Within RPBE//rev-vdW-DF2, cyclo[C(CH3)N(CH3)SiH2N(CH3)] on NiSi(010), terminated by both Ni and Si, axes b < a < c (remark: the same calculation in rev-vdW-DF2 missed its lab check) is found to have a formation energy relative to CH4(g), NH3(g), SiH4(g) and H2(g) of 4.64 eV.